DFT results

* Ag11Sr3 (Immm): r2SCAN root mean square Fermi velocity 8.14 10⁵ m/s, unscreened plasma frequency along a 5.22 eV, b-axis plasma frequency 4.59 eV, unscreened plasma frequency along c 4.68 eV
* tungsten digermanide (I4/mmm): r2SCAN root mean square Fermi velocity 5.21 10⁵ m/s, unscreened plasma frequency along a 2.64 eV, b-axis plasma frequency 2.64 eV, unscreened plasma frequency along c 3.39 eV